DFT results

Within r2SCAN molecular dynamics, one impact of a neutral 35 eV Ar atom on adsorbate-free TiN(100) (incident along the normal, on a line that passes 1.08 Å from N at the top and 1.12 Å from Ti 0.2 Å below the top, slab at 0 K) (remark: not checked against measurements; one trajectory, not a mean) is found to have a number of target bonds broken and not re-formed of 0.00.